Computed values

an Al vacancy near the interface of pseudomorphic Al0.25Ga0.75N on GaN(0001), 3.5 Å into the Al0.25Ga0.75N from interface 2, the N face, (000-1), of GaN against Al0.25Ga0.75N, at a site bonded to 4 N | HSE06 (remark: one site in one model; a metastable level; the defect moves or rebonds away from this site; this method missed its lab check; includes rebonding) | vertical level above valence band of GaN (charge +3 to +2): 2.03 eV | relaxation energy after the vertical transition (charge +3 to +2): 1.17 eV | vertical level above valence band of GaN (charge +2 to +3): -0.30 eV | relaxation energy after the vertical transition (charge +2 to +3): 1.17 eV | mass-weighted displacement ΔQ between the charge states (+3/+2): 13.7 amu^½ Å